Calculations on YRhGa [Pnma] (r2SCAN structure, axes b < a < c) with r2SCAN + spin-orbit coupling + Boltzmann transport with a constant mean free path (remark: not checked against measurements) yield a transverse orbital magnetoresistance Δρ/ρ (averaged over three axes, with field times mean free path at 100 T nm) of 3.5 %, a transverse orbital magnetoresistance Δρ/ρ (averaged over three axes, with field times mean free path at 1000 T nm) of 74 %, a longitudinal orbital magnetoresistance Δρ/ρ (averaged over three axes, with field times mean free path at 100 T nm) of 1.4 % and a longitudinal orbital magnetoresistance Δρ/ρ (averaged over three axes, with field times mean free path at 1000 T nm) of 23 %.
With r2SCAN + Boltzmann transport with a constant mean free path, we obtain for BaIr2B2 [I4/mmm] (r2SCAN structure) (remark: not checked against measurements) a transverse orbital magnetoresistance Δρ/ρ (averaged over three axes, with field times mean free path at 100 T nm) of 1.4 %, a transverse orbital magnetoresistance Δρ/ρ (averaged over three axes, with field times mean free path at 1000 T nm) of 48 %, a longitudinal orbital magnetoresistance Δρ/ρ (averaged over three axes, with field times mean free path at 100 T nm) of 0.39 % and a longitudinal orbital magnetoresistance Δρ/ρ (averaged over three axes, with field times mean free path at 1000 T nm) of 9.9 %.
With PBEsol + Boltzmann transport with a constant mean free path, we obtain for BaGa2H2 [P-3m1] (r2SCAN structure) (remark: not checked against measurements) a transverse orbital magnetoresistance Δρ/ρ (averaged over three axes, with field times mean free path at 100 T nm) of 2.4 %, a transverse orbital magnetoresistance Δρ/ρ (averaged over three axes, with field times mean free path at 1000 T nm) of 110 %, a longitudinal orbital magnetoresistance Δρ/ρ (averaged over three axes, with field times mean free path at 100 T nm) of 0.63 % and a longitudinal orbital magnetoresistance Δρ/ρ (averaged over three axes, with field times mean free path at 1000 T nm) of 19 %.
With HSE06 + Boltzmann transport with a constant mean free path, we obtain for BaCu4As2 [R-3m] (r2SCAN structure) (remark: not checked against measurements) a transverse orbital magnetoresistance Δρ/ρ (averaged over three axes, with field times mean free path at 100 T nm) of 0.98 %, a transverse orbital magnetoresistance Δρ/ρ (averaged over three axes, with field times mean free path at 1000 T nm) of 47 %, a longitudinal orbital magnetoresistance Δρ/ρ (averaged over three axes, with field times mean free path at 100 T nm) of 0.39 % and a longitudinal orbital magnetoresistance Δρ/ρ (averaged over three axes, with field times mean free path at 1000 T nm) of 14 %.
With r2SCAN + Boltzmann transport with a constant mean free path, we obtain for CaGe [Cmcm] (r2SCAN structure, axes c < a < b) (remark: not checked against measurements) a transverse orbital magnetoresistance Δρ/ρ (averaged over three axes, with field times mean free path at 100 T nm) of 0.60 %, a transverse orbital magnetoresistance Δρ/ρ (averaged over three axes, with field times mean free path at 1000 T nm) of 31 %, a longitudinal orbital magnetoresistance Δρ/ρ (averaged over three axes, with field times mean free path at 100 T nm) of 0.20 % and a longitudinal orbital magnetoresistance Δρ/ρ (averaged over three axes, with field times mean free path at 1000 T nm) of 5.9 %.
With LAK + Boltzmann transport with a constant mean free path, we obtain for EuGe2-type SrGe2 (r2SCAN structure) (remark: not checked against measurements) a transverse orbital magnetoresistance Δρ/ρ (averaged over three axes, with field times mean free path at 100 T nm) of 3.4 %, a transverse orbital magnetoresistance Δρ/ρ (averaged over three axes, with field times mean free path at 1000 T nm) of 160 %, a longitudinal orbital magnetoresistance Δρ/ρ (averaged over three axes, with field times mean free path at 100 T nm) of 1.5 % and a longitudinal orbital magnetoresistance Δρ/ρ (averaged over three axes, with field times mean free path at 1000 T nm) of 38 %.
With PBEsol + Boltzmann transport with a constant mean free path, we obtain for Rh7B3 [P63mc] (r2SCAN structure) (remark: not checked against measurements) a transverse orbital magnetoresistance Δρ/ρ (averaged over three axes, with field times mean free path at 100 T nm) of 3.6 %, a transverse orbital magnetoresistance Δρ/ρ (averaged over three axes, with field times mean free path at 1000 T nm) of 60 %, a longitudinal orbital magnetoresistance Δρ/ρ (averaged over three axes, with field times mean free path at 100 T nm) of 1.1 % and a longitudinal orbital magnetoresistance Δρ/ρ (averaged over three axes, with field times mean free path at 1000 T nm) of 13 %.
Calculations on LiAg [I41/amd] (r2SCAN structure) with HSE06 + Boltzmann transport with a constant mean free path (remark: not checked against measurements; the lattice has imaginary phonons at 295 K in one or more functionals) yield a transverse orbital magnetoresistance Δρ/ρ (averaged over three axes, with field times mean free path at 100 T nm) of 0.90 %, a transverse orbital magnetoresistance Δρ/ρ (averaged over three axes, with field times mean free path at 1000 T nm) of 26 %, a longitudinal orbital magnetoresistance Δρ/ρ (averaged over three axes, with field times mean free path at 100 T nm) of 0.50 % and a longitudinal orbital magnetoresistance Δρ/ρ (averaged over three axes, with field times mean free path at 1000 T nm) of 17 %.
Calculations on Os2Al3 [I4/mmm] (r2SCAN structure) with HSE06 + Boltzmann transport with a constant mean free path (remark: not checked against measurements) yield a transverse orbital magnetoresistance Δρ/ρ (averaged over three axes, with field times mean free path at 100 T nm) of 0.39 %, a transverse orbital magnetoresistance Δρ/ρ (averaged over three axes, with field times mean free path at 1000 T nm) of 21 %, a longitudinal orbital magnetoresistance Δρ/ρ (averaged over three axes, with field times mean free path at 100 T nm) of 0.12 % and a longitudinal orbital magnetoresistance Δρ/ρ (averaged over three axes, with field times mean free path at 1000 T nm) of 7.2 %.
With PBEsol + Boltzmann transport with a constant mean free path, we obtain for BaAu2Sn2 [P4/nmm] (r2SCAN structure) (remark: not checked against measurements) a transverse orbital magnetoresistance Δρ/ρ (averaged over three axes, with field times mean free path at 100 T nm) of 3.3 %, a transverse orbital magnetoresistance Δρ/ρ (averaged over three axes, with field times mean free path at 1000 T nm) of 70 %, a longitudinal orbital magnetoresistance Δρ/ρ (averaged over three axes, with field times mean free path at 100 T nm) of 1.5 % and a longitudinal orbital magnetoresistance Δρ/ρ (averaged over three axes, with field times mean free path at 1000 T nm) of 19 %.
With PBEsol + Boltzmann transport with a constant mean free path, we obtain for Nb5GaSn2 [I4/mcm] (r2SCAN structure) (remark: not checked against measurements) a transverse orbital magnetoresistance Δρ/ρ (averaged over three axes, with field times mean free path at 100 T nm) of 4.5 %, a transverse orbital magnetoresistance Δρ/ρ (averaged over three axes, with field times mean free path at 1000 T nm) of 81 %, a longitudinal orbital magnetoresistance Δρ/ρ (averaged over three axes, with field times mean free path at 100 T nm) of 2.3 % and a longitudinal orbital magnetoresistance Δρ/ρ (averaged over three axes, with field times mean free path at 1000 T nm) of 24 %.
With r2SCAN + spin-orbit coupling + Boltzmann transport with a constant mean free path, we obtain for Zr3Cu2Zn [Fd-3m] (r2SCAN structure) (remark: not checked against measurements) a transverse orbital magnetoresistance Δρ/ρ (averaged over three axes, with field times mean free path at 100 T nm) of 5.5 %, a transverse orbital magnetoresistance Δρ/ρ (averaged over three axes, with field times mean free path at 1000 T nm) of 100 %, a longitudinal orbital magnetoresistance Δρ/ρ (averaged over three axes, with field times mean free path at 100 T nm) of 2.4 % and a longitudinal orbital magnetoresistance Δρ/ρ (averaged over three axes, with field times mean free path at 1000 T nm) of 24 %.